Calculated properties

r2SCAN + SOC + Boltzmann transport run on Pt2Si (diplatinum silicide) [#139] (remark: the same calculation in r2SCAN missed its lab check) finished: a-axis electron mean free path at 295 K, ρλ/ρ_ph = 32.1 nm, λ_c at 295 K, electron mean free path from (ρλ)_c/ρ_ph,c = 14.8 nm, current-weighted electron mean free path along the a axis at 295 K = 36.0 nm, λ_e along c (current-weighted, T = 295 K) = 23.9 nm
PBEsol + Boltzmann transport run on tetragonal tungsten disilicide [#139] (remark: the same calculation in r2SCAN missed its lab check) finished: a-axis electron mean free path at 295 K, ρλ/ρ_ph = 40.2 nm, λ_c at 295 K, electron mean free path from (ρλ)_c/ρ_ph,c = 45.3 nm, current-weighted electron mean free path along the a axis at 295 K = 43.2 nm, λ_e along c (current-weighted, T = 295 K) = 46.0 nm
RPBE + Boltzmann transport run on Pd5ZnP [#123] (remark: the same calculation in r2SCAN missed its lab check) finished: a-axis electron mean free path at 295 K, ρλ/ρ_ph = 12.0 nm, λ_c at 295 K, electron mean free path from (ρλ)_c/ρ_ph,c = 10.3 nm, current-weighted electron mean free path along the a axis at 295 K = 13.2 nm, λ_e along c (current-weighted, T = 295 K) = 11.1 nm
r2SCAN + SOC + Boltzmann transport run on L12 TiIr3 [Pm-3m] (remark: the same calculation in r2SCAN missed its lab check) finished: EMFP at 295 K (ρλ product / phonon-limited resistivity) = 6.10 nm, λ_e (current-weighted, T = 295 K) = 7.22 nm
r2SCAN + Boltzmann transport run on rocksalt lutetium monosulfide [#225] (remark: this method missed its lab check; the phonons aren't converged; the mean free path is too short for Boltzmann transport to be reliable) finished: EMFP at 295 K (ρλ product / phonon-limited resistivity) = 3.56 nm, λ_e (current-weighted, T = 295 K) = 3.63 nm
r2SCAN + Boltzmann transport run on L10 TiGa [#123] (remark: this method missed its lab check) finished: a-axis electron mean free path at 295 K, ρλ/ρ_ph = 7.54 nm, λ_c at 295 K, electron mean free path from (ρλ)_c/ρ_ph,c = 4.77 nm, current-weighted electron mean free path along the a axis at 295 K = 7.94 nm, λ_e along c (current-weighted, T = 295 K) = 6.50 nm
RPBE + Boltzmann transport run on MgNiGe [#62] (remark: the same calculation in r2SCAN missed its lab check) finished: a-axis electron mean free path at 295 K, ρλ/ρ_ph = 6.42 nm, λ_b at 295 K, electron mean free path from (ρλ)_b/ρ_ph,b = 7.36 nm, λ_c at 295 K, electron mean free path from (ρλ)_c/ρ_ph,c = 8.13 nm, current-weighted electron mean free path along the a axis at 295 K = 7.71 nm, current-weighted average electronic mean free path in the b direction at 295 K = 8.60 nm, λ_e along c (current-weighted, T = 295 K) = 9.87 nm
RPBE + Boltzmann transport run on beta-brass (CuZn) [#221] (remark: the same calculation in r2SCAN missed its lab check) finished: EMFP at 295 K (ρλ product / phonon-limited resistivity) = 14.9 nm, λ_e (current-weighted, T = 295 K) = 15.7 nm
PBEsol + Boltzmann transport run on ZrNi2Si2 [#139] (remark: the same calculation in r2SCAN missed its lab check) finished: a-axis electron mean free path at 295 K, ρλ/ρ_ph = 7.48 nm, λ_c at 295 K, electron mean free path from (ρλ)_c/ρ_ph,c = 8.43 nm, current-weighted electron mean free path along the a axis at 295 K = 8.53 nm, λ_e along c (current-weighted, T = 295 K) = 9.34 nm
r2SCAN + SOC + Boltzmann transport run on CuAl2-type AgIn2 (remark: the same calculation in r2SCAN missed its lab check) finished: a-axis electron mean free path at 295 K, ρλ/ρ_ph = 7.31 nm, λ_c at 295 K, electron mean free path from (ρλ)_c/ρ_ph,c = 6.77 nm, current-weighted electron mean free path along the a axis at 295 K = 8.00 nm, λ_e along c (current-weighted, T = 295 K) = 7.69 nm
PBEsol + Boltzmann transport run on L12 ScPd3 [#221] (remark: the same calculation in r2SCAN missed its lab check) finished: EMFP at 295 K (ρλ product / phonon-limited resistivity) = 9.78 nm, λ_e (current-weighted, T = 295 K) = 14.7 nm
r2SCAN + Boltzmann transport run on ThCr2Si2-type ScCo2Si2 (remark: this method missed its lab check) finished: a-axis electron mean free path at 295 K, ρλ/ρ_ph = 9.50 nm, λ_c at 295 K, electron mean free path from (ρλ)_c/ρ_ph,c = 11.6 nm, current-weighted electron mean free path along the a axis at 295 K = 10.8 nm, λ_e along c (current-weighted, T = 295 K) = 11.9 nm